Ti$_{5}$VC$_{6}$ (space group C2/m, monoclinic), $\mathrm{Cl_{i}}$ center; DFT-r2SCAN; M$_{tot}$(host cell + one Cl atom) − M$_{tot}$(host cell) 0.00 Bohr magnetons
Nb5Ge (space group Cmmm), interstitial Cl; DFT-r2SCAN; M$_{tot}$(host cell + one Cl atom) − M$_{tot}$(host cell) 0.00 Bohr magnetons
Hf5CN4 (space group R-3m), interstitial Cl; DFT-r2SCAN; M$_{tot}$(host cell + one Cl atom) − M$_{tot}$(host cell) 0.00 Bohr magnetons
Sc5TaN6 (space group C2/m), interstitial Cl; DFT-r2SCAN; M$_{tot}$(host cell + one Cl atom) − M$_{tot}$(host cell) 0.00 Bohr magnetons